| Crystal | Space group | System | Method | Remark | Result |
|---|---|---|---|---|---|
| wurtzite CdSe | - | Cd-site Ru | r2SCAN+rVV10 | the spin is unsure | number of unpaired electrons in the +2 charge state 0.0; number of unpaired electrons in the +1 charge state 1; local magnetic moment on the Ru atom in charge state +1, within its PAW sphere 0.69 μB |
| ceria (CeO₂) | Fm3̄m | interstitial Mg | r2SCAN | a lower state may be missing | number of unpaired electrons in the +2 charge state 0.0; number of unpaired electrons in the +1 charge state 1 |
| ordered Ge₀.₂₅Si₀.₇₅ | P4̄m2 | Ge-site Y, ordered alloy | r2SCAN | - | number of unpaired electrons in the 0 charge state 1; number of unpaired electrons in the -1 charge state 0.0; local magnetic moment on the Y atom in charge state 0, within its PAW sphere 0.07 μB |
| cristobalite-like GeSe2 | I-42d | Mg on Ge's site | r2SCAN+rVV10 | - | number of unpaired electrons in the 0 charge state 0.0; number of unpaired electrons in the -1 charge state 1; number of unpaired electrons in the -2 charge state 0.0 |
| B-Ta₂O₅ | - | Ta-site Bi | r2SCAN | - | number of unpaired electrons in the +2 charge state 0.0; number of unpaired electrons in the +1 charge state 1; number of unpaired electrons in the 0 charge state 0.0; number of unpaired electrons in the -2 charge state 0.0 |
| zinc blende CdS | - | Cd-site Ni | r2SCAN | - | number of unpaired electrons in the +1 charge state 3; number of unpaired electrons in the 0 charge state 2; local magnetic moment on the Ni atom in charge state +1, within its PAW sphere 1.56 μB; local magnetic moment on the Ni atom in charge state 0, within its PAW sphere 1.49 μB |
| ordered Hf₀.₅Zr₀.₅O₂ | Cmmm | Hf-site Mg | r2SCAN | - | number of unpaired electrons in the 0 charge state 0.0; number of unpaired electrons in the -1 charge state 1; number of unpaired electrons in the -2 charge state 0.0 |
| CaF2 | Fm-3m | Y on Ca's site | r2SCAN | - | number of unpaired electrons in the +1 charge state 0.0; number of unpaired electrons in the 0 charge state 1 |
| ZnInGaO₄ | R3m | In-site Rh | r2SCAN | the spin is unsure | number of unpaired electrons in the +2 charge state 2; number of unpaired electrons in the +1 charge state 1; number of unpaired electrons in the 0 charge state 0.0; local magnetic moment on the Rh atom in charge state +2, within its PAW sphere 1.16 μB; local magnetic moment on the Rh atom in charge state +1, within its PAW sphere 0.73 μB |
| diamond (C) | - | substitutional Pt | r2SCAN | the spin is unsure | number of unpaired electrons in the +2 charge state 0.0; number of unpaired electrons in the +1 charge state 1; number of unpaired electrons in the 0 charge state 0.0; local magnetic moment on the Pt atom in charge state +1, within its PAW sphere 0.35 μB |
| ordered Sc₀.₁₂₅Al₀.₈₇₅N | Cm | interstitial As, ordered alloy | r2SCAN | the spin is unsure; a lower state may be missing; the guest may have taken a host atom's site | number of unpaired electrons in the -3 charge state 0.0 |
| Al₇BN₈ | Cm | Al-site In, chemically ordered alloy, 4b site, 4 N neighbors, mean bond length 1.90 Å | r2SCAN | - | number of unpaired electrons in the +2 charge state 0.0; number of unpaired electrons in the 0 charge state 0.0; number of unpaired electrons in the -1 charge state 1; number of unpaired electrons in the -2 charge state 0.0; local magnetic moment on the In atom in charge state -1, within its PAW sphere 0.07 μB |